Within RPBE ΔSCF on r2SCAN+rVV10 geometries, a surface Ir atom (bonded to 9 Ir, and to Cl of the adsorbate; 1.2 Å below the adsorbate-free surface's top heavy atom; one of 3 alike) beside reacted SnCl4 (split into ClSn (on Ir) and 3 × Cl (on Ir)) on Ir(111) with one fcc-bound O atom per four top-layer Ir atoms (2×2 periodicity) (coverage 0.98 per nm²) (remark: its lab check passed, but had no case like this; other products may be lower) is found to have an Ir 4f7/2 binding energy (referenced to the Fermi level, calibrated to one measured line) of 60.51 eV and an Ir 4f7/2 relative binding energy (substrate line set to zero) of -0.30 eV.